Simulation summary

According to rev-vdW-DF2, the reaction Mo(PhEt)2* → Mo(PhEt)* + PhEt* on Mo(321) precovered with 7.8 H per nm² (1.67 nm² cell, PhEt: ethylbenzene) (remark: DFT didn't follow the whole path) has a Mo-C distance in the transition state (breaking bond) of 3.18 Å, a magnitude of the transition state's imaginary frequency (rigid slab) of 59 cm-1, a net Bader charge on the adsorbate in the transition state of -1.21 e and a zero-point correction to the forward barrier of -0.01 eV.